monoclinic ZnWO4, substitutional Co on the Zn site (Co_Zn), 1 of 8 replaced / HLE16 / net spin moment of the cell: 3 μB / largest spin moment on one atom: 2.625 μB
monoclinic RbK3Cu2As2 (Pm, #6), neutral vacancy on the As sublattice (V_As) (8-fold site), 32 atoms/cell / DFT (r2SCAN) / net spin moment of the cell: 1 μB / largest spin moment on one atom: 0.052 μB
WMo2VTe8 (P3m1), neutral Te interstitial, 36-atom cell / r²SCAN+rVV10 / net spin moment of the cell: 2.999 μB / largest spin moment on one atom: 1.329 μB
cubic In2Ge2O7 (Fd-3m, #227), substitutional W on the Ge site (W_Ge), 1 of 8 replaced / DFT (PBEsol) (remark: doubtful) / net spin moment of the cell: 0.445 μB